DFT results

[r2SCAN meta-GGA] Sr₂Mg₂HfScPd₄ (space group C222, #21): N(E) within ~0.2 eV of E_F = 0.563 states/eV per atom
[SevenNet-0 (machine-learned potential)] Rh₃Pt₃Au₂Zn₄ (space group I4/mmm, #139), -2.4% uniaxial strain parallel to [001] (remark: without LO-TO splitting): top zone-centre optical mode = 203 cm⁻¹
[r2SCAN meta-GGA] ZrSi₅N₈ (space group R-3m, #166): heat of formation = -0.97 eV per atom
[r2SCAN meta-GGA] Ca₂Cu₂SbAs (space group P-6m2, #187): computed electronic band gap = 0.00 eV
[PET-MAD-S 1.6 (machine-learned potential)] Cu₂AgZn (space group P4mm, #99): mean atomic volume = 13.5 Å3/atom
[SevenNet-0 (machine-learned potential)] zinc aluminate spinel: heat of formation = -2.66 eV per atom; vs lab value: formation enthalpy = -493.6 kcal/mol, or -3.058 eV/atom (gahnite, 298 K)
[PET-OMat-S (machine-learned potential)] AlB₂As₂Sb (space group P3m1, #156): largest normal-mode wavenumber at the simulation cell's Brillouin-zone center = 614.3 cm⁻¹
[r2SCAN+D3(BJ)] SnPtS₂Te₂ (space group P2/m, #10): heat of formation = -0.43 eV per atom
[SevenNet-l3i5 (machine-learned potential)] δ-AuSn: lowest Γ-point phonon frequency excluding acoustic modes (imaginary reported as negative) = 38.45 cm⁻¹
[GGA-PBEsol] Ag₃NbS₂Te₂ (space group Cmm2, #35): harmonic mean of the directional hole effective masses = 0.459 m0, G_Hill = 14.03 GPa, polycrystalline Young's modulus (Hill) = 36.08 GPa, largest normal-mode wavenumber at the simulation cell's Brillouin-zone center = 388.5 cm⁻¹, polycrystalline Poisson's ratio ν (Hill average) = 0.286, polycrystalline longitudinal sound velocity = 2.947 km/s
[r2SCAN meta-GGA] Cd₈S₅Te₃ (space group P3m1, #156) (remark: doubtful: the gap is so narrow that the bands may be inverted): harmonic mean of the directional hole effective masses = 0.274 m0
[r2SCAN meta-GGA] HfNbWC₂ (space group R3m, #160): mean atomic volume = 13.0 Å3/atom